Calculated properties

PBEsol on r2SCAN geometries run on Mo3Si (space group Pm-3n), point defect Re_Si (remark: not checked against measurements) finished: Re impurity formation energy, referenced to bulk Re and bulk Si = 2.18 eV
r2SCAN on HSE06 geometries run on monoclinic ZrO2 (space group P21/c), point defect Pt_Zr, charge +1, spin 1/2, about C1 symmetry, nucleus: Zr with 7 O at 2.03 to 2.38 Å, 2.38 Å from the atom with the most spin finished: Voronoi atomic spin population ρ = -0.006 electrons
r2SCAN with semicore states run on amorphous In-Ga-Zn oxide (In:Ga:Zn = 1:4:1), O atom (bonded to 3 Ga at 1.81 to 1.97 Å), defect-free, quenched sample 8 (remark: such values missed their lab check; a learned potential made the glass) finished: electric quadrupole coupling constant C_Q of the O-17 nucleus = 4.01 MHz
HISS run on Ge on Ga's site with added H near the interface of Al2O3 on cation-terminated In0.5Ga0.5As(001), 3.6 Å into the In0.5Ga0.5As from interface 1, the upper cation-terminated (001) face of In0.5Ga0.5As against Al2O3 (remark: one site in one model; the passivant doesn't stay bonded at the defect; includes a wider rearrangement of the stack; not checked against measurements) finished: Eb vs. free H atom (EF = EV of In0.5Ga0.5As, positive when bound) = 1.99 eV, Eb vs. free H atom (EF = Ev + Eg/2 in In0.5Ga0.5As, > 0 if bound) = 1.57 eV
HSE06 hybrid DFT run on zinc-blende GaAs (space group F-43m), Ir on Ga's site, charge 0, spin 1, about Cs symmetry, nucleus: Ir with 4 As at 2.38 to 2.41 Å, part of the defect and with the most spin (remark: transition-metal guests' couplings missed their lab check; the ground state is unsure; the orbital term is left out, and may be large; the isotropic part lacks core polarization; in a test radical the isotropic part was over 25% off the all-electron value) finished: anisotropic ¹⁹³Ir hyperfine constant b (A∥ = a + 2b) = -10.9 MHz
DD-r2SCAN run on w-AlN, (Ca_Al–Ti_Al) defect complex, in its lowest form at each charge (remark: not checked against measurements) finished: V_rel (q = -1, EF = VBM) = 17.6 Å³, ΔV_rel (q = -1, EF = EC) = 10.6 Å³, rate of change of the formation energy with equibiaxial tensile strain in (001), charge -1, Fermi level at the top of the valence band = -570 meV/%, strain derivative of the defect formation energy for uniaxial stress along [100] (tensile strain positive), charge state -1, EF at the VBM, minimum over defect orientations = -203 meV/%, maximum strain derivative of the defect formation energy over orientations, uniaxial tension along [100], charge state -1, Fermi level at the VBM = -202 meV/%
ωB97M-V/C-PCM//B3LYP-D4 run on aqueous cleavage of the Si-O bond of Si(OH)3-OH by water (helped by NH4⁺), 3 further explicit waters, etchant at 1 mol/L, associative path (remark: this method missed its lab check) finished: activation free energy at 25 °C (largest rise from the reactants or any earlier minimum) = 101.4 kJ/mol, log10 k (Eyring, per bond, k in s⁻¹, 25 °C, 1 M etchant) = -5.0
r2SCAN meta-GGA run on HfO2 (space group Pca21), In on Hf's site, net spin 1 μB at charge -2 and 0 μB at charge -3 (remark: one charge is never the lowest (negative U); the same atoms are lower as another defect; one vibration describes it poorly; from an extrapolated curve; such values missed their lab check) finished: Huang–Rhys factor on the q = -3 potential energy surface, starting from the q = -2 structure = 49